First-principles data

We ran r²SCAN+rVV10 on orthorhombic LaInO3(110) on top of orthorhombic Ta3N5(110) and found that its interface separation energy is 1.97 J m-2, its minimum interfacial distance is 1.96 Å and its interfacial dipole is -0.762 eV. When F-43m ZnSe(100) on P42/nmc ZrO2(001) is calculated with r²SCAN+rVV10, the interface separation energy is 0.453 J m-2, the minimum interfacial distance is 2.02 Å and the interfacial dipole is 0.726 eV. When P6/mmm YB2(11-20) on R-3c AlF3(11-20), fit 4 is calculated with r²SCAN+rVV10 (remark: this method failed a lab check: work of separation), the interface separation energy is 0.860 J m-2. When the Ti(0001)–ML WSSe (Se side down) interface is calculated with r²SCAN+rVV10, the energy per unit area to separate the interface into unrelaxed slabs is 1.53 J m-2, the interlayer distance is 2.38 Å, the WF of the contact is 4.65 eV and the ΔE_vac on adding the sheet is 0.213 eV. When In0.25Ga0.75Sb/Al0.5625Ga0.4375Sb on GaSb(001) is calculated with HSE06 + spin-orbit coupling, the conduction-band offset (Al0.5625Ga0.4375Sb minus In0.25Ga0.75Sb) is 0.507 eV, the valence-band offset (In0.25Ga0.75Sb minus Al0.5625Ga0.4375Sb) is 0.326 eV, the computed bandgap of In0.25Ga0.75Sb is 0.400 eV and the computed bandgap of Al0.5625Ga0.4375Sb is 1.23 eV. We ran r2SCAN meta-GGA on MoTa on amorphous SiO2 (remark: a learned potential made the glass) and found that its effective gate work function φ_m,eff is 3.93 eV, its separated-electrode WF is 3.97 eV and its work per unit area to separate the interface without relaxation is 2.04 J m-2. When orthorhombic BaTiO3(010) grown on γ-AgI(110) is calculated with r²SCAN+rVV10 with HSE06 band edges, the valence-band offset (BaTiO3 minus AgI) is -2.08 eV and the conduction-band offset (BaTiO3 minus AgI) is -0.840 eV. When cubic PbSe(100) grown on hexagonal BeO(10-10) is calculated with r²SCAN+rVV10 with HSE06 band edges, the valence-band offset (PbSe minus BeO) is 3.77 eV and the conduction-band offset (PbSe minus BeO) is -5.52 eV.